Computed values

1. HfW<sub>3</sub>N<sub>2</sub> (No. 99), neutral tungsten vacancy defect (site 3 of 3), 24 atoms/cell: revTPSS N(E) within ~0.4 eV of E<sub>F</sub> 0.470 states/eV per atom
2. Sc<sub>8</sub>C<sub>4</sub>N (No. 166): PBEsol (remark: doubtful: the average over energy may be far from the value at the Fermi level itself, and can even change the other way) N(E) within ~0.4 eV of E<sub>F</sub> 0.608 states/eV per atom
3. SrLa3Au4 (P4/mmm), neutral La vacancy (site 1 of 3), 32-atom cell: r²SCAN+SOC N(E) within ~0.4 eV of E<sub>F</sub> 0.743 states/eV per atom
4. CdCu<sub>11</sub>As<sub>4</sub>S<sub>12</sub>Se<sub>4</sub> (No. 8): HSE06 N(E) within ~0.4 eV of E<sub>F</sub> 0.152 states/eV per atom
5. kotulskite (PdTe) (P63/mmc), Bi substituting for Pd, 4.17% Bi: SCAN (remark: doubtful) N(E) within ~0.4 eV of E<sub>F</sub> 0.468 states/eV per atom
6. Sc<sub>3</sub>TiN<sub>4</sub> (No. 65), neutral scandium vacancy defect (site 2 of 2), 32 atoms/cell: EV93 N(E) within ~0.4 eV of E<sub>F</sub> 0.098 states/eV per atom
7. Nb<sub>2</sub>VAu (No. 123), substitutional tantalum impurity at the niobium site, doped with 12.5% tantalum: HSE06 N(E) within ~0.4 eV of E<sub>F</sub> 0.711 states/eV per atom
8. Fe2Si (P-3m1): LDA N(E) within ~0.4 eV of E<sub>F</sub> 0.814 states/eV per atom, spin polarisation near the Fermi level 6.05 %, maximum local spin moment 2.432 Bohr magnetons
9. Hf<sub>3</sub>S<sub>3</sub>Se<sub>2</sub>Te (No. 156), substitutional bismuth impurity at the tellurium site, 1 out of 4: HSE06+D3(BJ) N(E) within ~0.4 eV of E<sub>F</sub> 0.159 states/eV per atom
10. MgRuIrSn (No. 216), substitutional antimony impurity at the tin site, doped with 12.5% antimony: SCAN+rVV10 N(E) within ~0.4 eV of E<sub>F</sub> 0.337 states/eV per atom
11. Pt<sub>4</sub>AgTe<sub>8</sub> (No. 119): LDA N(E) within ~0.4 eV of E<sub>F</sub> 0.441 states/eV per atom
12. Mg<sub>2</sub>Ga<sub>2</sub>Al<sub>3</sub> (No. 12): LDA N(E) within ~0.4 eV of E<sub>F</sub> 0.312 states/eV per atom
13. Y<sub>6</sub>RuRh<sub>5</sub> (No. 65): HSE06 N(E) within ~0.4 eV of E<sub>F</sub> 0.298 states/eV per atom
14. ordered HfSi<sub>0.5</sub>Ge<sub>0.5</sub> (No. 123): AM05 N(E) within ~0.4 eV of E<sub>F</sub> 0.285 states/eV per atom, Hill-averaged shear modulus G<sub>H</sub> 42.86 GPa, aggregate Young's modulus Y (VRH) 115.6 GPa, ΔH<sub>mix</sub> relative to HfSi (Fm-3m) and HfGe (Fm-3m) 2.585 meV atom⁻¹, Poisson's ratio (Hill) 0.349, longitudinal sound speed in the polycrystalline material 4.288 km/s
15. Ca<sub>2</sub>MnPd<sub>3</sub>As<sub>4</sub> (No. 115): PBEsol N(E) within ~0.4 eV of E<sub>F</sub> 0.430 states/eV per atom, spin polarisation near the Fermi level 2.67 %, maximum local spin moment 3.400 Bohr magnetons
16. HfZr<sub>2</sub>Ta<sub>3</sub>N<sub>6</sub> (No. 156), substitutional sodium impurity at the tantalum site (site 1 of 3), 1 out of 12: HISS N(E) within ~0.4 eV of E<sub>F</sub> 0.188 states/eV per atom